Calculated properties

compound	space group	case	functional	remark	energy of substitution [eV]
chalcopyrite AgInSe2	-	Na at the In position (Na_{In}), 1 of 8 replaced	r2SCAN+rVV10	-	1.23
Sr2Pt3GaSi4	C222	Ge substituting for Si (site 1 of 3), 1 in 12	LAK	doubtful: it includes the strain energy of another functional's geometry	0.31
Ge2 S3 Sb4 Te5	Cm	Al at the Ge position (Al_{Ge}) (site 2 of 2), 1 of 6 replaced	DFT-r2SCAN	doubtful: it includes the strain energy of another functional's geometry	-0.97
γ2-Cr5Al8	-	Sn at the Al position (Sn_{Al}) (next to 9 Al and 3 Cr), 1 of 16 replaced	DFT-r2SCAN	doubtful: it includes the strain energy of another functional's geometry	2.12
stannite-type Cu2ZnSiS4	-	Sb at the S position (Sb_{S}), 1 of 16 replaced	DFT-r2SCAN	-	2.56
VRh2Ga	P4/mmm	Au substituting for Rh, 1 in 16	PET-OMAD-S (machine-learned potential)	-	1.11
ordered In0.75Al0.25As	Pm	Zn at the Al position (Zn_{Al}) (site 1 of 2), 1 of 4 replaced	DFT-HSE06	doubtful: it includes the strain energy of another functional's geometry	1.35
monoclinic Ba2BiSbO6	-	Ge at the Bi position (Ge_{Bi}), 1 of 4 replaced	DFT-r2SCAN	-	0.75
ordered Ga0.375Al0.625P	Amm2	Zn at the Ga position (Zn_{Ga}) (site 2 of 2), 1 of 6 replaced	PBEsol+D3(BJ)	doubtful: it includes the strain energy of another functional's geometry	1.14
Co1 Rh1 Ru1	P3m1	Zn at the Rh position (Zn_{Rh}), 1 of 9 replaced	PET-OMat-S (machine-learned potential)	-	-0.11
tau-MnAl	-	Au at the Mn position (Au_{Mn}), 1 of 16 replaced	mBEEF	doubtful: it includes the strain energy of another functional's geometry	-0.33
Au1 Ni1 Te4	P2/m	As at the Au position (As_{Au}), 1 of 4 replaced	DFT-r2SCAN	-	0.57
Ge4 Mo1 Nb1	C2/m	Cr at the Mo position (Cr_{Mo}), 1 of 6 replaced	PET-OMat-S (machine-learned potential)	-	0.78
Br2 La1	-	S at the Br position (S_{Br}) in a sheet, 1 of 24 replaced	DFT-PBEsol	-	-0.10
Ni3 O8 Sb1 Zn2	R-3m	Au at the Zn position (Au_{Zn}), 1 of 4 replaced	DFT-HSE06	not the ground state; doubtful: it includes the strain energy of another functional's geometry	5.37
Sc2CS	P63/mmc	As substituting for S, 1 in 8	r2SCAN+SOC	-	2.89
rock-salt CdS	-	As at the Cd position (As_{Cd}), 1 of 27 replaced	OFR2	doubtful: it includes the strain energy of another functional's geometry	1.42
CsSiP2O7F	P21	Sn substituting for P (site 2 of 2), 1 in 8	DFT-PBEsol	-	6.36
Ba1 Ge2 Rh3	P6/mmm	Al at the Ge position (Al_{Ge}), 1 of 12 replaced	MACE-MPA-0 (machine-learned potential)	-	-0.21
CaWO4	I41/a	Bi substituting for Ca, 1 in 8	DFT (LDA)	doubtful: it includes the strain energy of another functional's geometry	6.44
Ga2 Mg6 Sr1	P4/mmm	In at the Mg position (In_{Mg}) (site 1 of 3), 1 of 24 replaced	vdW-DF-cx	doubtful: it includes the strain energy of another functional's geometry	-0.45
Ag1 N1 O3	P2_12_12	Na at the Ag position (Na_{Ag}), 1 of 8 replaced	DFT-r2SCAN	-	-3.47
Ag5 Bi1 Mg4	P4/mmm	Sb at the Bi position (Sb_{Bi}), 1 of 4 replaced	DFT-PBEsol	-	0.08
Hf5Se4	I4/m	S substituting for Se, 1 in 12	BEEF-vdW	doubtful: it includes the strain energy of another functional's geometry	-0.45
Cu2 Se4 Si1 Zn1	Pmn2_1	Cr at the Si position (Cr_{Si}), 1 of 4 replaced	DFT-PBEsol	-	0.79
stannite Cu2HgSiTe4	-	Pt at the Si position (Pt_{Si}), 1 of 5 replaced	r2SCAN+SOC	-	0.49
Ag3 Pd1	P6_3/mmc	Zn at the Ag position (Zn_{Ag}), 1 of 18 replaced	PET-OMat-S (machine-learned potential)	-	-0.55
O5 Ta2	Cmmm	Au at the Ta position (Au_{Ta}), 1 of 8 replaced	SevenNet-l3i5 (machine-learned potential)	-	12.07
hexagonal ZnTe	P6_3mc	Ge at the Zn position (Ge_{Zn}), 1 of 18 replaced	r2SCAN+rVV10	-	2.02
As4 Be2 Ge1 Sn1	I-4	Si at the Ge position (Si_{Ge}), 1 of 4 replaced	PET-OMat-S+D3(BJ) (machine-learned potential)	-	-0.13
Ba1 O4 W1	C2/c	S at the O position (S_{O}), 1 of 16 replaced	DFT-HSE06	-	2.99
Al1 Pd2 Sc1 Sr1	I-4m2	Ga at the Al position (Ga_{Al}), 1 of 5 replaced	PET-OMAD-S (machine-learned potential)	-	-0.05